Computed values

GGA-PBEsol gives Li₂TaNbSe₆ (P4/m, No. 83) (at 6 GPa) a density of electronic states g(E) within roughly 0.2 eV on either side of the Fermi level of 0.261 states/eV per atom.
GGA-PBEsol gives FeNbO₄ (Cmmm, No. 65) (-2% biaxial strain in the (001) plane) (remark: not the ground state) an a of 6.398 Å, a unit cell dimension b of 6.565 Å, a lattice parameter c of 3.069 Å, a crystal density of 5.481 g/cm^3, an average nearest-neighbour interatomic distance of 1.967 Å and a minimum first-shell coordination distance d_min of Nb of 1.940 Å.
GGA-PBEsol predicts that KBiHf₂O₆ (P4/mmm, No. 123) has a volume per atom of 14 Å^3/atom.
GGA-PBEsol gives Os (P6₃/mmc, No. 194) (+2.25% biaxial strain in the (0001) plane, other dimensions held) a lowest zone-center optical phonon frequency (negative if imaginary) of 161.0 cm⁻¹.
PET-OMat-S (machine-learned potential) predicts that Ti₃Ga (I4/mmm, No. 139) has a G_VRH of 53.81 GPa, an E_VRH of 139.2 GPa, an energy relative to the P63/mmc phase of 6.96 meV per atom, a Voigt-Reuss-Hill Poisson ratio ν_VRH of 0.294, a longitudinal wave speed cL in a polycrystal of 5.847 km s⁻¹ and a shear sound speed (polycrystalline) of 3.159 km s⁻¹.
GFN1-xTB (tight binding) gives SiGe (Amm2) (-1.2% biaxial strain in the (100) plane) a volume per atom of 23 Å^3/atom.
DFT-LDA gives HfSnO₄ (Cmmm, No. 65) (-1.5% biaxial strain in the (001) plane) a ΔE vs. the undeformed cell of 6.138 meV per atom and a mean in-plane stress σ∥ (positive = tensile) of -5.451 GPa.
GGA-PBEsol gives B2 MnPd (Pm-3m) (+1.5% biaxial strain in the (001) plane) (remark: doubtful: the cells may differ in a second way, such as a distortion that only some of them made, so their differences needn't come from the stated change) a max. atomic spin moment ms of 3.758 Bohr magnetons. In experiments on unstrained MnPd (P4/mmm), the ordered moment is 4.4 μB (for Mn, neutron diffraction).
PBE0@PBE gives MgO (P4₂/mnm, No. 136) a calculated electronic band gap of 5.8 eV. As measured, MgO (Fm-3m) has a band gap of 7.6 eV.
DFT-LDA predicts that TiZrSi₂O₈ (I4̄m2, No. 119) (on the lattice of HfZrSi2O8) (remark: doubtful) has a me* of 3.59 m_0.
GGA-PBEsol predicts that ZrTi₃Si₄ (Pmmm, No. 47) (+2% uniaxial strain along [100], other dimensions held) has an average nearest-neighbour interatomic distance of 2.656 Å, a minimum first-shell coordination distance d_min of Ti of 2.625 Å and a longest center-to-vertex distance in the Ti coordination polyhedron of 2.913 Å.
HSE06@PBE predicts that Ga5AlAs6 (C222) (+2% biaxial strain in the (001) plane) has a calculated electronic band gap of 0.7 eV.